Q: What does binary-encounter-Bethe (BEB) theory on G0W0 levels//ωB97X-D3(BJ) give for gaseous PH2(SiMe3) (name: (trimethylsilyl)phosphine) (remark: not checked against measurements)?
A: The k_iz (Maxwellian, T_e = 2 eV) is 5.1e-16 m³/s, the k_iz (Maxwellian, T_e = 3 eV) is 4.1e-15 m³/s, the k_iz (Maxwellian, T_e = 5 eV) is 2.7e-14 m³/s and the k_iz (Maxwellian, T_e = 10 eV) is 1.3e-13 m³/s.

Q: What does harmonic transition-state theory on rev-vdW-DF2 give for the elementary step *AlH2(N(CH3)3) → *AlH2 + *N(CH3)3 on the Al termination of Ni2Al3(10-11) (remark: this method missed its lab check on barriers; only an estimate, as no saddle converged)?
A: The log10 of the forward rate constant in s⁻¹ at 200 °C is 6.8, the log10 of the forward rate constant in s⁻¹ at 300 °C is 8.1, the log10 of the forward rate constant in s⁻¹ at 400 °C is 9.0 and the log10 of the reverse rate coefficient in s⁻¹ per surface site at 300 °C, for unit coverages of the reacting species is 7.1.

Task: estimate the HSE06-D3(BJ)//r2SCAN+rVV10 result for the reaction Si-N-H* + WF6 → Si-N-WF5* + HF (next cycle's ligand exchange; following N-H* + SiCl4 → N-SiCl3* + HCl and then N-SiCl3* + NH3 → N-SiCl2(NH2)* + HCl and then N-SiCl2(NH2)* + NH3 → N-SiCl(NH2)2* + HCl and then N-SiCl(NH2)2* + NH3 → N-Si(NH2)3* + HCl; the grafted Si is bonded to one NH of the surface) on β-Si3N4(0001) surface with 6.0 NH2/nm² and 6.0 NH/nm² (computational cell spanning 1.50 nm^2).
Answer: calculated pre-reaction bandgap of the thin slab with surface states included 4.11 eV, highest occupied orbital energy E_HOMO of the unreacted slab (vacuum level at zero) -4.95 eV, slab LUMO energy relative to vacuum before the reaction step -0.84 eV, calculated band gap E_g of the thin slab with surface states at the transition-state geometry 1.63 eV, calculated band gap of the thin slab after the reaction step (surface states included, any gas-phase product removed) 2.34 eV and energy of the slab's highest occupied state with respect to vacuum after reaction and desorption of any gaseous byproduct -5.74 eV

Task: estimate the rev-vdW-DF2//r2SCAN+rVV10 result for the reaction O-H* + O-ZrCl3* → (O)2ZrCl2* + HCl (later ligand exchange; following O-H* + ZrCl4 → O-ZrCl3* + HCl; the grafted Zr is bonded to one O and one OH of the surface) on α-cristobalite SiO2(101) with single silanols (one OH per surface Si) at 4.9 per nm² (1.63 nm² simulation cell) (remark: r2SCAN+rVV10 missed its lab check on barriers).
Answer: activation energy E_a 0.62 eV, activation energy of the reverse reaction starting from the adsorbed products 0.13 eV and overall energy barrier including desorption (largest rise from any state to a later one) 0.65 eV